* Cu1 Dy1 Pb1 Se3 in Pnma, orthorhombic: r²SCAN shear modulus 26 GPa, E 67 GPa
* α-lithium iron(II) phosphate: HSE06 computed smallest direct gap 4.19 eV, mass density 3.60 g cm⁻³, decomposition energy (negative if stable) -7 meV atom⁻¹; vs measured: density = 3.45 g/cm³ (triphylite)
* As1 Co16 Si15 in P1, triclinic, dilute As solute: r²SCAN impurity solution enthalpy 0.64 eV, dopant solution energy at the solubility limit 1.05 eV, dopant relaxation volume 3.1 Å3, Eb (solute–vacancy) 0.34 eV
* Hg1 O7 Zn6 in R3, rhombohedral: HSEsol magnetic moment per atom 0.00 μB/atom